At the HSE06 on r2SCAN geometries level, an H atom (neighbours Zn at 1.60 Å (which has 2 O), In at 2.01 Å (5 O); nearest O at 2.81 and 2.82 Å) at an O vacancy holding one H (charge 0; as H on metal; the missing O was bonded to 2 In, 1 Ga and 1 Zn; nearest metals Zn at 1.6 Å, In at 2.1 Å, In at 2.7 Å, Ga at 3.2 Å and Zn at 3.5 Å) in amorphous InGaZnO4 of low density (5.53 g/cm³) (remark: a learned potential made the glass; this form is never the stable one in HSE06) shows a local s spin magnetization inside the PAW sphere of 0.049 electrons.